Computed values

[rev-vdW-DF2] CH3O-covered Al/Rh-terminated RhAl(110), slab area 1.01 × 10⁻¹⁴ cm² per cell (remark: not checked against measurements; the surface itself rearranges; at best metastable in rev-vdW-DF2; may be far too high, as forms that rebuild the surface were set aside): adlayer formation energy per adsorbate at 12.9 nm⁻², from CH4(g), H2O(g) and H2(g) = 1.00 eV
[RPBE//rev-vdW-DF2] NH2 adsorbed on Pt(111), slab area 1.29 × 10⁻¹⁴ cm² per cell: mean reaction energy per adsorbate for forming the adlayer from NH3(g) and H2(g), at 11.7 nm⁻² = 1.02 eV
[r²SCAN+rVV10//rev-vdW-DF2] an adlayer of NH2 on Hf/N-terminated HfN(100), 1.03 nm² cell (remark: not checked against measurements; the program warned about an electronic state): mean reaction energy per adsorbate for forming the adlayer from NH3(g) and H2(g), at 1.0 nm⁻² = -1.34 eV, mean reaction energy per adsorbate for forming the adlayer from NH3(g) and H2(g), at 7.8 nm⁻² = -1.50 eV, mean reaction energy per adsorbate for forming the adlayer from NH3(g) and H2(g), at 9.7 nm⁻² = -1.44 eV, mean reaction energy per adsorbate for forming the adlayer from NH3(g) and H2(g), at 11.7 nm⁻² = -1.31 eV
[r²SCAN+rVV10//rev-vdW-DF2] atomic Si adsorbed on Si-terminated NbSi2(10-12), slab area 1.53 × 10⁻¹⁴ cm² per cell (remark: not checked against measurements; at best metastable in rev-vdW-DF2): mean reaction energy per adsorbate for forming the adlayer from SiH4(g) and H2(g), at 15.6 nm⁻² = -0.04 eV
[optB88-vdW//rev-vdW-DF2] an adlayer of CHC on Ir(111), 1.03 nm² cell: mean reaction energy per adsorbate for forming the adlayer from CH4(g) and H2(g), at 1.0 nm⁻² = 2.62 eV, mean reaction energy per adsorbate for forming the adlayer from CH4(g) and H2(g), at 1.9 nm⁻² = 2.72 eV, mean reaction energy per adsorbate for forming the adlayer from CH4(g) and H2(g), at 2.9 nm⁻² = 2.77 eV, mean reaction energy per adsorbate for forming the adlayer from CH4(g) and H2(g), at 3.9 nm⁻² = 2.81 eV
[rev-vdW-DF2] an adlayer of NH on Si-terminated tetragonal MoSi2(112), 1.24 nm² cell (remark: not checked against measurements): mean reaction energy per adsorbate for forming the adlayer from NH3(g) and H2(g), at 0.8 nm⁻² = -0.60 eV, mean reaction energy per adsorbate for forming the adlayer from NH3(g) and H2(g), at 2.4 nm⁻² = -0.60 eV, mean reaction energy per adsorbate for forming the adlayer from NH3(g) and H2(g), at 4.8 nm⁻² = -0.55 eV
[r²SCAN+rVV10//rev-vdW-DF2] N adatom overlayer on Ni(111), slab area 0.85 × 10⁻¹⁴ cm² per cell (remark: not checked against measurements; at best metastable in rev-vdW-DF2; lies above a mixture of thinner and denser layers in rev-vdW-DF2; its magnetic state may differ from rev-vdW-DF2's; may be far too high, as forms that rebuild the surface were set aside): integral formation energy per adsorbate at 13.0 nm⁻², referred to gaseous N2 = 0.36 eV
[r²SCAN+rVV10//rev-vdW-DF2] adlayer of N(CH3)2 on the Al-terminated (110) surface of Al3Ta, slab area 1.4 × 10⁻¹⁴ cm² per cell (remark: not checked against measurements): adlayer formation energy per adsorbate at 0.7 nm⁻², from CH4(g), NH3(g) and H2(g) = 0.83 eV, adlayer formation energy per adsorbate at 1.4 nm⁻², from CH4(g), NH3(g) and H2(g) = 0.86 eV, adlayer formation energy per adsorbate at 2.2 nm⁻², from CH4(g), NH3(g) and H2(g) = 0.91 eV, adlayer formation energy per adsorbate at 2.9 nm⁻², from CH4(g), NH3(g) and H2(g) = 0.96 eV, adlayer formation energy per adsorbate at 3.6 nm⁻², from CH4(g), NH3(g) and H2(g) = 1.02 eV, adlayer formation energy per adsorbate at 4.3 nm⁻², from CH4(g), NH3(g) and H2(g) = 1.09 eV
[optB88-vdW//rev-vdW-DF2] N adlayer on the mixed Al/Ni-terminated NiAl(110) surface, slab area 0.94 × 10⁻¹⁴ cm² per cell (remark: not checked against measurements; the surface itself rearranges): integral formation energy per adsorbate at 6.4 nm⁻², referred to gaseous N2 = -0.30 eV, integral formation energy per adsorbate at 10.7 nm⁻², referred to gaseous N2 = -0.27 eV
[rev-vdW-DF2] HCOO adsorbed on Ru(10-15), slab area 1.35 × 10⁻¹⁴ cm² per cell (remark: a forced packing, past saturation): adlayer formation energy per adsorbate at 11.8 nm⁻², from H2O(g), CH4(g) and H2(g) = 1.63 eV
[RPBE//rev-vdW-DF2] Si adatom overlayer on Co(0001), slab area 0.85 × 10⁻¹⁴ cm² per cell (remark: not checked against measurements; lies above a mixture of thinner and denser layers in rev-vdW-DF2): mean reaction energy per adsorbate for forming the adlayer from SiH4(g) and H2(g), at 4.7 nm⁻² = -0.41 eV, mean reaction energy per adsorbate for forming the adlayer from SiH4(g) and H2(g), at 7.1 nm⁻² = -0.48 eV, mean reaction energy per adsorbate for forming the adlayer from SiH4(g) and H2(g), at 9.4 nm⁻² = -0.48 eV
[RPBE//rev-vdW-DF2] an adlayer of CH3O on Si-terminated tetragonal WSi2(112), 1.24 nm² cell (remark: not checked against measurements; the surface itself rearranges): adlayer formation energy per adsorbate at 5.6 nm⁻², from CH4(g), H2O(g) and H2(g) = 0.43 eV, adlayer formation energy per adsorbate at 6.4 nm⁻², from CH4(g), H2O(g) and H2(g) = 0.54 eV, adlayer formation energy per adsorbate at 7.2 nm⁻², from CH4(g), H2O(g) and H2(g) = 0.69 eV, adlayer formation energy per adsorbate at 8.0 nm⁻², from CH4(g), H2O(g) and H2(g) = 0.78 eV, adlayer formation energy per adsorbate at 9.6 nm⁻², from CH4(g), H2O(g) and H2(g) = 1.08 eV
[r²SCAN+rVV10//rev-vdW-DF2] overlayer of NH2 species on the ScSi(010) slab terminated by both Sc and Si atoms (bulk axes c < a < b), slab area 1.16 × 10⁻¹⁴ cm² per cell (remark: not checked against measurements; the surface itself rearranges; lies above a mixture of thinner and denser layers in rev-vdW-DF2): mean reaction energy per adsorbate for forming the adlayer from NH3(g) and H2(g), at 11.2 nm⁻² = -0.81 eV
[RPBE//rev-vdW-DF2] F adlayer on the mixed Co/Si-terminated CoSi(100) surface, slab area 1.17 × 10⁻¹⁴ cm² per cell (remark: not checked against measurements): integral formation energy per adsorbate at 0.9 nm⁻², referred to gaseous F2 = -3.61 eV, integral formation energy per adsorbate at 2.6 nm⁻², referred to gaseous F2 = -3.61 eV, integral formation energy per adsorbate at 5.1 nm⁻², referred to gaseous F2 = -3.55 eV
[rev-vdW-DF2] P adlayer on the mixed Al/Ir-terminated IrAl(110) surface, slab area 1.02 × 10⁻¹⁴ cm² per cell (remark: not checked against measurements): mean reaction energy per adsorbate for forming the adlayer from PH3(g) and H2(g), at 13.7 nm⁻² = -0.72 eV, mean reaction energy per adsorbate for forming the adlayer from PH3(g) and H2(g), at 15.6 nm⁻² = -0.63 eV
[RPBE//rev-vdW-DF2] adlayer of CN on the Al-terminated (100) surface of RuAl, slab area 1.07 × 10⁻¹⁴ cm² per cell (remark: not checked against measurements; the surface itself rearranges): adlayer formation energy per adsorbate at 9.3 nm⁻², from CH4(g), NH3(g) and H2(g) = 2.90 eV
[optB88-vdW//rev-vdW-DF2] an adlayer of atomic F on Al-terminated γ-TiAl(110), 1.37 nm² cell (remark: not checked against measurements; the surface itself rearranges; may be far too high, as forms that rebuild the surface were set aside): integral formation energy per adsorbate at 23.4 nm⁻², referred to gaseous F2 = -4.56 eV
[r²SCAN+rVV10//rev-vdW-DF2] layer of Br adatoms on the Si-terminated (110) surface of Mo3Si, slab area 1.35 × 10⁻¹⁴ cm² per cell (remark: not checked against measurements): integral formation energy per adsorbate at 0.7 nm⁻², referred to gaseous Br2 = -1.80 eV, integral formation energy per adsorbate at 3.0 nm⁻², referred to gaseous Br2 = -1.84 eV, integral formation energy per adsorbate at 4.4 nm⁻², referred to gaseous Br2 = -1.85 eV, integral formation energy per adsorbate at 5.9 nm⁻², referred to gaseous Br2 = -1.88 eV, integral formation energy per adsorbate at 7.4 nm⁻², referred to gaseous Br2 = -1.77 eV, integral formation energy per adsorbate at 8.9 nm⁻², referred to gaseous Br2 = -1.60 eV
[r²SCAN+rVV10//rev-vdW-DF2] adlayer of SiF on Si-terminated TiSi2(111) in the C54 phase, slab area 1.36 × 10⁻¹⁴ cm² per cell (remark: not checked against measurements; the surface itself rearranges; at best metastable in rev-vdW-DF2; lies above a mixture of thinner and denser layers in rev-vdW-DF2; may be far too high, as forms that rebuild the surface were set aside): adlayer formation energy per adsorbate at 4.4 nm⁻², from HF(g), SiH4(g) and H2(g) = -1.40 eV
[RPBE//rev-vdW-DF2] adlayer of N(CH3)2 on the Si-terminated (10-12) surface of TaSi2, slab area 1.53 × 10⁻¹⁴ cm² per cell (remark: not checked against measurements; the surface itself rearranges; a forced packing, past saturation): adlayer formation energy per adsorbate at 6.5 nm⁻², from CH4(g), NH3(g) and H2(g) = 3.37 eV
[optB88-vdW//rev-vdW-DF2] SiF adlayer/HfSi(210) (Si-terminated, b < c < a), slab area 1.07 × 10⁻¹⁴ cm² per cell (remark: not checked against measurements): adlayer formation energy per adsorbate at 15.0 nm⁻², from HF(g), SiH4(g) and H2(g) = -0.94 eV
[RPBE//rev-vdW-DF2] acac adlayer on mixed Ni/Si-terminated NiSi(111), 1.16 nm² cell, acac: acetylacetonate (remark: not checked against measurements; lies above a mixture of thinner and denser layers in rev-vdW-DF2): adlayer formation energy per adsorbate at 3.5 nm⁻², from CH4(g), H2O(g) and H2(g) = 6.52 eV
[r²SCAN+rVV10//rev-vdW-DF2] an adlayer of NH on Si-terminated Mo5Si3(110), 1.01 nm² cell (remark: not checked against measurements; the surface itself rearranges; at best metastable in rev-vdW-DF2): mean reaction energy per adsorbate for forming the adlayer from NH3(g) and H2(g), at 19.9 nm⁻² = 0.13 eV
[r²SCAN+rVV10//rev-vdW-DF2] H-adatom-covered ε-TaN(10-11) (N-terminated), slab area 1.12 × 10⁻¹⁴ cm² per cell (remark: not checked against measurements; lies above a mixture of thinner and denser layers in rev-vdW-DF2): integral formation energy per adsorbate at 10.7 nm⁻², referred to gaseous H2 = -0.76 eV
[optB88-vdW//rev-vdW-DF2] Si-terminated TiSi(210) (lattice parameters b < c < a) covered with atomic titanium, slab area 0.97 × 10⁻¹⁴ cm² per cell (remark: not checked against measurements): average formation energy per adsorbate with respect to solid Ti, 1.0 adsorbates/nm² = 1.12 eV, average formation energy per adsorbate with respect to solid Ti, 16.4 adsorbates/nm² = 0.26 eV
[rev-vdW-DF2] an adlayer of CH3O on Rh(211), 1.07 nm² cell (remark: the surface itself rearranges; lies above a mixture of thinner and denser layers in rev-vdW-DF2): adlayer formation energy per adsorbate at 11.2 nm⁻², from CH4(g), H2O(g) and H2(g) = 1.40 eV
[optB88-vdW//rev-vdW-DF2] an adlayer of atomic I on Cu(111), 0.9 nm² cell: integral formation energy per adsorbate at 1.1 nm⁻², referred to gaseous I2 = -1.72 eV, integral formation energy per adsorbate at 2.2 nm⁻², referred to gaseous I2 = -1.74 eV, integral formation energy per adsorbate at 3.3 nm⁻², referred to gaseous I2 = -1.75 eV, integral formation energy per adsorbate at 4.4 nm⁻², referred to gaseous I2 = -1.75 eV, integral formation energy per adsorbate at 5.5 nm⁻², referred to gaseous I2 = -1.64 eV, integral formation energy per adsorbate at 6.7 nm⁻², referred to gaseous I2 = -1.48 eV
[optB88-vdW//rev-vdW-DF2] an adlayer of atomic N on N/Ti-terminated TiN(100), 1.07 nm² cell (remark: not checked against measurements): integral formation energy per adsorbate at 0.9 nm⁻², referred to gaseous N2 = 1.03 eV
[RPBE//rev-vdW-DF2] layer of N adatoms on the Si-terminated (111) surface of CoSi2, slab area 1.12 × 10⁻¹⁴ cm² per cell (remark: not checked against measurements; the surface itself rearranges; lies above a mixture of thinner and denser layers in rev-vdW-DF2): integral formation energy per adsorbate at 3.6 nm⁻², referred to gaseous N2 = 0.56 eV
[rev-vdW-DF2] I adatom layer on the Al-terminated (001) face of the θ phase, CuAl2, slab area 1.46 × 10⁻¹⁴ cm² per cell (remark: not checked against measurements): integral formation energy per adsorbate at 6.2 nm⁻², referred to gaseous I2 = -1.64 eV, integral formation energy per adsorbate at 6.8 nm⁻², referred to gaseous I2 = -1.51 eV
[optB88-vdW//rev-vdW-DF2] an adlayer of atomic Cl on Si/Ti-terminated Ti5Si3(0001), 1.44 nm² cell (remark: not checked against measurements; its magnetic state may differ from rev-vdW-DF2's; the program warned about an electronic state): integral formation energy per adsorbate at 2.8 nm⁻², referred to gaseous Cl2 = -3.31 eV, integral formation energy per adsorbate at 11.1 nm⁻², referred to gaseous Cl2 = -2.01 eV